Simulation summary

Within optB88-vdW, a neutral Sn vacancy defect (site 3 of 4) in Sn4PtS9Se [P3m1] (supercell size: 45 atoms, reference: pure elements) (remark: doubtful: it includes the strain energy of another functional's geometry) is found to have a formation energy E_f of 2.8 eV.
A neutral Ge vacancy defect (site 3 of 4) in Sn3Ge4C [P3m1] (supercell size: 32 atoms, reference: pure elements) was studied in GGA-PBEsol, where its formation energy E_f equals 1.1 eV.
Within PET-OMat-S (machine-learned potential), a neutral single vacancy (site 1 of 2) in Ni (nickel) [R-3m] (supercell size: 27 atoms, reference: pure elements) is found to have a formation energy E_f of 1.5 eV.
A neutral Ba vacancy defect (site 2 of 2) in Ba2NiGe [R3m] (supercell size: 28 atoms, reference: pure elements) was studied in optPBE-vdW (remark: doubtful: it includes the strain energy of another functional's geometry), where its formation energy E_f equals 2.0 eV.
Within r²SCAN, a neutral Ta vacancy defect (site 3 of 3) in Ta3Mo [I4/mmm] (Mo-rich limit, 32-atom supercell) is found to have a formation energy E_f of 2.8 eV.
A neutral Ga-on-P antisite (site 2 of 2) in Ga4NP2As [Pm] (supercell size: 32 atoms, reference: pure elements) was studied in r2SCAN+D3(BJ)-ATM, where its formation energy E_f equals 2.6 eV.
A neutral Al vacancy defect (next to 8 Ag and 4 Al) in Ag5Al3 [Cm] (Ag-rich limit, 32-atom supercell) was studied in GGA-PBEsol, where its formation energy E_f equals 0.7 eV.
A neutral F interstitial defect in BaLaNO [Pmc21] (supercell size: 32 atoms, reference: pure elements) was studied in r2SCAN+D4 (remark: doubtful: it includes the strain energy of another functional's geometry), where its formation energy E_f equals -4.6 eV.
Within PET-OMat-S (machine-learned potential), a neutral Pt vacancy (site 1 of 4) in Ca3LaPt8 [P3m1] (36-atom cell, from the pure elements) is found to have a formation energy E_f of 1.5 eV.
A neutral Pt vacancy defect (next to 6 S) in Hf3Pt2S3Se7 [P3m1] (supercell size: 45 atoms, reference: pure elements) was studied in rev-vdW-DF2, where its formation energy E_f equals 4.1 eV.
A neutral Li vacancy defect in LiLuNiGe [F-43m] (supercell size: 32 atoms, reference: pure elements) was studied in r²SCAN (remark: doubtful), where its formation energy E_f equals 0.0 eV.
A neutral Sc-on-Mo antisite (next to 6 Mo and 2 Sc) in ScMo5 [Cmmm] (36-atom cell, Sc-rich) was studied in SevenNet-0 (machine-learned potential), where its formation energy E_f equals -0.1 eV.
A neutral O vacancy defect (3-fold site) in K3AlO3 [C2/m] (supercell size: 28 atoms, reference: pure elements) was studied in r2SCAN+rVV10, where its formation energy E_f equals 6.5 eV.
A neutral S vacancy defect (3-fold site) in Rh3S8 [R-3] (Rh-rich limit, 33-atom supercell) was studied in HSE (remark: doubtful: it includes the strain energy of another functional's geometry), where its formation energy E_f equals 0.8 eV.
A neutral Au interstitial in Fr4AuCl3 [Cmmm] (32-atom cell, from the pure elements) was studied in HSE, where its formation energy E_f equals 1.4 eV.
A neutral Pd-on-Bi antisite in ZrPd6Bi [P4/mmm] (32-atom cell, from the pure elements) was studied in r2SCAN+SOC, where its formation energy E_f equals 0.0 eV.